DFT results

Crystal; Symmetry; System; Functional; Remark; Result; expt.
tetragonal PbRu₂SnO₆; P4/mmm; at 4 GPa; DFT (LDA); -; "length of lattice vector a 3.868 Å; c lattice constant 7.687 Å; volumetric mass density 9.008 g/cm^3; mean distance to the closest neighbouring atom 2.084 Å; smallest first-neighbour distance of lead 2.735 Å; maximum distance from Pb to its first-shell neighbors 2.774 Å"; -
wurtzite CdS; P6₃mc; -; SevenNet-0 (machine-learned potential); doubtful: it includes the strain energy of another functional's geometry; ΔEf -0.6 eV per atom; formation enthalpy = -161.9 kJ/mol (hexagonal)
tetragonal GeSnSTe; P4/mmm; at 3 GPa; DFT (LDA); -; calculated Eg 0.0 eV; -
AgInCuSn; Pm; -; PET-MAD-S 1.6 (machine-learned potential); doubtful: it relaxed to a cell whose proportions differ from the given one's by over 8%; volume per atom 20 Å^3/atom; -
orthorhombic GeSi₂O₆; C222; -; DFT-PBEsol; -; calculated Eg 4.6 eV; -
orthorhombic GaAl₄P₅; Imm2; under uniaxial strain of +1% in the [010] direction; DFT (r2SCAN); -; harmonic average of the effective mass of holes over crystal directions 0.336 m0; -
cubic AuScHg₂; Fm-3m; -; PET-MAD-S 1.6 (machine-learned potential); -; "GH 21.47 GPa; polycrystalline Young's modulus (Hill) 59.48 GPa; C11 94.85 GPa; C12 82.44 GPa; C44 45.93 GPa; Poisson's ratio (Voigt–Reuss–Hill average) 0.386"; -
monoclinic Tl₂LaLuS₄; C2/m; lattice fixed to that of Cs₂LaLuS₄; DFT-PBE; -; "mean distance to the closest neighbouring atom 2.824 Å; average Tl-site bond length (6 nearest neighbors) 3.538 Å"; -
rhombohedral NiCoSi₄; R-3m; at 16 GPa; DFT-PBEsol; -; "length of lattice vector a 3.679 Å; c lattice constant 36.14 Å; volumetric mass density 5.410 g/cm^3; mean distance to the closest neighbouring atom 2.227 Å; average Ni-site bond length (8 nearest neighbors) 2.268 Å"; -
cubic Ta; Im-3m; +2.25% [110]/[001] shear strain; EAM (force field); -; "strain energy Es 2.488 meV atom⁻¹; shearing stress 1.982 GPa"; -
orthorhombic ZrP₂S₆; Fdd2; biaxial ε∥ = -1.2%, (100) plane; DFT-PBE; doubtful; me* 1.77 m0; -
cubic InF₃; Pm-3m; lattice fixed to that of ScF₃; DFT-PBEsol; -; me* 0.43 m0; -
rhombohedral Sr₄ZrO₆; R-3c; -; DFT-PBE; doubtful; harmonic average of the effective mass of holes over crystal directions 1.458 m0; -
monoclinic HfNb₂TiC₄; C2/m; -; MACE-MPA-0 (machine-learned potential); -; compression modulus 291 GPa; -
triclinic PtSi₃P₂; P1; -; hybrid DFT (HSE06); -; calculated Eg 1.0 eV; -
Mo2Se3Te; P3m1; -2% biaxial strain in the (0001) plane; MACE-MPA-0+D3(BJ) (machine-learned potential); -; volume per atom 21 Å^3/atom; -
monoclinic Ag₂As₂S₃TeSe₂; Cm; -; PET-OMAD-S (machine-learned potential); -; volume per atom 25 Å^3/atom; -
tetragonal LiAgCl₂; P4/mmm; -; vdW-DF; doubtful; harmonic average of the effective mass of holes over crystal directions 0.757 m0; -
monoclinic Sn₂C₃Si₃; Cm; -; DFT-PBEsol; -; average DOS within approximately ±0.2 eV of the Fermi level 0.175 states/eV per atom; -
trigonal PbCdSeTe; P3m1; -; DFT-PBEsol; -; me* 0.16 m0; -
tetragonal Mg₄CBr₄; I4/mmm; at 6 GPa; DFT (r2SCAN); doubtful; harmonic average of the effective mass of holes over crystal directions 0.564 m0; -
rhombohedral Bi₂RuScO₆; R3; -; MACE-MPA-0 (machine-learned potential); -; volume per atom 14 Å^3/atom; -
MnSiO4; P213; -; PBE+U; -; ΔEf -2.2 eV per atom; -
SnSb₂Te₄; -; 2D sheet, +1% in-plane biaxial strain; rSCAN; -; ionization potential (IP) 5.0 eV; -
monoclinic Y₂GaVO₇; Cm; -; DFT-PBEsol; -; "smallest first-neighbour distance of vanadium 1.675 Å; maximum distance from V to its first-shell neighbors 1.742 Å"; -
trigonal HfZrSnS₆; P3m1; +2% equibiaxial strain in (0001), other strain components zero; HSE06@PBE; -; calculated Eg 1.8 eV; -
ScRu; Pm-3m; on the lattice of ScPt; CHGNet 0.3.0 (machine-learned potential); -; "polycrystalline longitudinal sound velocity 4.287 km/s; polycrystalline transverse sound velocity 1.530 km/s; Debye temperature (elastic) 197.3 K"; -
TaNbW4; F-43m; -; SevenNet-0 (machine-learned potential); -; "polycrystalline longitudinal sound velocity 4.481 km/s; polycrystalline transverse sound velocity 1.864 km/s; Debye temperature (elastic) 241.8 K"; -
orthorhombic FeB₂; Pnma; biaxial ε∥ = -1%, (010) plane; hybrid DFT (HSE06); -; calculated Eg 1.2 eV; -
rhombohedral Mg₂TiHfO₆; R3; -; DFT-PBEsol; doubtful; me* 3.66 m0; -
MgCdZn2O4; P3m1; P3m1 order with 40% unlike pairs; HSE06@PBE; -; calculated Eg 1.9 eV; -
hexagonal AlB₇N₈; P-6m2; -; HSE06+D3(BJ); -; calculated smallest valence-to-conduction band gap at the same k-point 4.057 eV; -